Simulation summary

SnH3(CH3) + H2 → SnH4 + CH4 protolysis transition state in the gas phase, via the spin-singlet route by ωB97X-D3(BJ) -> imaginary-mode wavenumber (magnitude) 2016 cm⁻¹, Sn–H bond length (additional bond between the reactants) 1.92 Å, Mayer bond index of the additional Sn–H bond joining the two reactants 0.28, Hirshfeld partial charge summed over the first reactant's atoms 0.11 e
transition state of the gas-phase abstraction Ni(Me-amd)2 + OH → Ni(CH3NC(CH2)NCH3)(Me-amd) + H2O, doublet path; Me-amd: N,N'-dimethylacetamidinate by ωB97X-D3(BJ) -> imaginary-mode wavenumber (magnitude) 1303 cm⁻¹, Ni–O bond length (additional bond between the reactants) 2.07 Å, Mayer bond index of the additional Ni–O bond joining the two reactants 0.47, Hirshfeld partial charge summed over the first reactant's atoms 0.16 e, spin density summed over the first reactant's atoms 0.90
WCl5 + HBr → WBrCl4 + HCl protolysis transition state in the gas phase, doublet pathway by ωB97X-D3(BJ) -> imaginary-mode wavenumber (magnitude) 568 cm⁻¹, Hirshfeld partial charge summed over the first reactant's atoms -0.04 e, spin density summed over the first reactant's atoms 0.98
transition state of the gas-phase reaction Hf(N(CH3)2)3Cp + SiH(NH2)3 → HfH(N(CH3)2)3 + Si(NH2)3(cyclo[CHCHCHCHCH]), singlet path; second reactant: a molecular model of a hydride on nitride; surface modeled: silicon nitride by ωB97X-D3(BJ) (remark: another of the model's groups binds in the highest saddle, which may lie too low) -> imaginary-mode wavenumber (magnitude) 81 cm⁻¹, Hf–Si bond length (additional bond between the reactants) 3.02 Å, Mayer bond index of the additional Hf–Si bond joining the two reactants 0.25, Hf–N bond length (additional bond between the reactants) 2.35 Å, Mayer bond index of the additional Hf–N bond joining the two reactants 0.46, Hirshfeld partial charge summed over the first reactant's atoms 0.02 e
Ga(CH3)2F + HF → Ga(CH3)F2 + CH4 protolysis transition state in the gas phase, via the spin-singlet route by ωB97X-D3(BJ) -> imaginary-mode wavenumber (magnitude) 1039 cm⁻¹, Hirshfeld partial charge summed over the first reactant's atoms 0.09 e
Ni(CH2CHCH2)2 + PH3 → Ni(CH2CHCH2)(PH2) + CH3CHCH2 protolysis transition state in the gas phase, via the spin-singlet route by ωB97X-D3(BJ) -> imaginary-mode wavenumber (magnitude) 1082 cm⁻¹, Ni–H bond length (additional bond between the reactants) 1.56 Å, Mayer bond index of the additional Ni–H bond joining the two reactants 0.32, Hirshfeld partial charge summed over the first reactant's atoms 0.09 e
first saddle point along the Si–O bond-breaking path for Si(OSiH3)3-OH (SiO2 cluster model) + F⁻ in water, 3 further explicit waters, etchant at 1 mol/L, associative path; at this point: Si-F forms by B3LYP-D4/C-PCM -> abs(ν_imag) 102 cm⁻¹
transition state of the gas-phase silylation Ni(Me-amd)2 + SiH4 → Ni(Me-amd)(SiH3) + HMe-amd, singlet path; HMe-amd: N,N'-dimethylacetamidine, Me-amd: N,N'-dimethylacetamidinate by ωB97X-D3(BJ) -> imaginary-mode wavenumber (magnitude) 678 cm⁻¹, Ni–H bond length (additional bond between the reactants) 1.62 Å, Mayer bond index of the additional Ni–H bond joining the two reactants 0.35, Hirshfeld partial charge summed over the first reactant's atoms -0.02 e
saddle point for the gas-phase Ga(C2H5)3 + F → Ga(CH3CH)(C2H5)2 + HF abstraction reaction, doublet pathway by ωB97X-D3(BJ) -> imaginary-mode wavenumber (magnitude) 662 cm⁻¹, Ga–F bond length (additional bond between the reactants) 2.12 Å, Mayer bond index of the additional Ga–F bond joining the two reactants 0.36, Hirshfeld partial charge summed over the first reactant's atoms 0.21 e, spin density summed over the first reactant's atoms 0.94
transition state of the gas-phase protolysis MoCp2Cl2 + N2H4 → Mo(NH2NH)Cp2Cl + HCl, S = 0 pathway, step 1 of 2 by ωB97X-D3(BJ) -> imaginary-mode wavenumber (magnitude) 192 cm⁻¹, Hirshfeld partial charge summed over the first reactant's atoms -0.01 e
the transition state of the gas-phase protolysis IrCl3 + HCOOH → Ir(HCOO)Cl2 + HCl, triplet path by ωB97X-D3(BJ) -> imaginary-mode wavenumber (magnitude) 131 cm⁻¹, Hirshfeld partial charge summed over the first reactant's atoms 0.08 e, spin density summed over the first reactant's atoms 1.87
second transition state in the aqueous cleavage of the Zn-O bond of Zn(OH)(H2O)2-OZn(OH)(H2O)2 (a cluster model of an oxide of In, Ga, Zn or Sn, such as IGZO or ITO) by HF2⁻ with NH4⁺, 3 further explicit waters, etchant at 1 mol/L, its parts already together, a path on which the metal first binds the new group; at this point: Zn-O breaks by B3LYP-D4/C-PCM -> abs(ν_imag) 94 cm⁻¹